DFT results

compound  symmetry  case  functional  result
Pd5AuIn6  P2/m  -  PBEsol  atomic volume 17.5 Å3/atom
HgMgTe₂  P3m1, #156  -  PBEsol  calculated largest energy gap near the Fermi level 0.263 eV; calculated gap between the highest occupied and lowest unoccupied levels 0.263 eV
CuNiPdLa₂  P2₁/m, #11  -  PET-OMat-S (machine-learned potential)  bulk modulus 55 GPa
Ca₂GeP₂  Cmc2₁, #36  neutral Ge vacancy, 30-atom supercell, elemental reference states  PBEsol  formation energy E_f 1.38 eV
SnPbSe₃  C2, #5  -  PBEsol  length of lattice vector a 5.489 angstrom; b-axis lattice constant 10.07 angstrom; cell parameter along the c axis 5.512 angstrom; density 6.133 g cm⁻³; mean nearest-neighbour (NN) spacing 2.769 angstrom; mean interatomic distance between lead and its 7 nearest neighbouring atoms 3.191 angstrom
CdMgSeTe  Cc, #9  (010) slab, 13.2-Å-thick slab  TM  IP 5.80 eV
RhRuZr₄  P4/mmm, #123  (101) slab, 12.5-Å-thick slab  r²SCAN+SOC  work function Φ 3.01 eV
ZnMgTe₂  -  (110) surface slab, thickness ~11 Å, Se replacing the outermost Te atoms  LDA  IP 5.72 eV